First-principles data

Compound	Symmetry	Case	Functional	Remark	Result
Cu₃Ag₃P₂S₈	No. 1	interstitial Cu, in the growth that favours it most	r²SCAN with HSE06 band edges	further charges may be stable	formation energy with Fermi level at valence band top (charge +1) 0.46 eV; formation energy with Fermi level at valence band top (charge -1) 3.90 eV
Zn₂Si₂AsP₃	No. 5	vacant Zn site, in the growth that favours it most	r²SCAN with HSE06 band edges	further charges may be stable	formation energy with Fermi level at valence band top (charge +2) 2.43 eV; formation energy with Fermi level at valence band top (charge +1) 2.87 eV; formation energy with Fermi level at valence band top (charge 0) 3.10 eV; formation energy with Fermi level at valence band top (charge -1) 3.22 eV; formation energy with Fermi level at valence band top (charge -2) 3.71 eV
2H delafossite CoAgO₂	-	Dy incorporated on the Ag sublattice, in the growth that favours it most	r²SCAN with HSE06 band edges	further charges may be stable	formation energy with Fermi level at valence band top (charge +2) 2.14 eV
InBiO₃	No. 33	vacant Bi site, in the growth that favours it most	r²SCAN with HSE06 band edges	-	formation energy with Fermi level at valence band top (charge -3) 6.88 eV
changchengite (IrBiS)	-	Cl incorporated on the S sublattice, in the growth that favours it most	r²SCAN with HSE06 band edges	further charges may be stable	formation energy with Fermi level at valence band top (charge +1) 0.69 eV; formation energy with Fermi level at valence band top (charge 0) 2.08 eV
CuLaS₂	No. 14	La-on-Cu antisite, in the growth that favours it most	r²SCAN with HSE06 band edges	-	formation energy with Fermi level at valence band top (charge +2) 1.31 eV
CaZrV2O8	I-4m2	Zr vacancy, in the growth that favours it most	r²SCAN with HSE06 band edges	further charges may be stable	formation energy with Fermi level at valence band top (charge +2) 6.11 eV; formation energy with Fermi level at valence band top (charge +1) 6.72 eV; formation energy with Fermi level at valence band top (charge 0) 7.83 eV; formation energy with Fermi level at valence band top (charge -1) 9.29 eV; formation energy with Fermi level at valence band top (charge -2) 11.11 eV; formation energy with Fermi level at valence band top (charge -3) 12.86 eV
Ga₂Mg₂SeS₄	No. 164	vacant Mg site, in the growth that favours it most	r²SCAN+rVV10 with HSE06 band edges	-	formation energy with Fermi level at valence band top (charge +2) 1.44 eV; formation energy with Fermi level at valence band top (charge +1) 2.29 eV; formation energy with Fermi level at valence band top (charge 0) 1.97 eV; formation energy with Fermi level at valence band top (charge -1) 2.36 eV; formation energy with Fermi level at valence band top (charge -2) 2.80 eV
orthorhombic As₂O₅	-	C incorporated on the O sublattice, site 4a at 0.21 0.22 0.25, in equilibrium with the phases into which the crystal would decompose	r²SCAN with HSE06 band edges	further charges may be stable	formation energy with Fermi level at valence band top (charge 0) 4.71 eV; formation energy with Fermi level at valence band top (charge -1) 8.00 eV; formation energy with Fermi level at valence band top (charge -2) 10.96 eV
CdAg₂SiSe₂S₂	No. 5	vacant Ag site, in the growth that favours it most	r²SCAN with HSE06 band edges	-	formation energy with Fermi level at valence band top (charge 0) 0.78 eV; formation energy with Fermi level at valence band top (charge -1) 0.93 eV
PdBaTe	No. 109	Se incorporated on the Te sublattice, in the growth that favours it most	r²SCAN+rVV10 with HSE06 band edges	-	formation energy with Fermi level at valence band top (charge 0) 0.53 eV; formation energy with Fermi level at valence band top (charge -1) 1.81 eV
orthorhombic perovskite ScYO₃	-	vacant Y site, in the growth that favours it most	r²SCAN with HSE06 band edges	-	formation energy with Fermi level at valence band top (charge +3) 3.05 eV; formation energy with Fermi level at valence band top (charge +1) 3.43 eV; formation energy with Fermi level at valence band top (charge 0) 5.49 eV; formation energy with Fermi level at valence band top (charge -1) 5.94 eV; formation energy with Fermi level at valence band top (charge -2) 7.33 eV; formation energy with Fermi level at valence band top (charge -3) 8.92 eV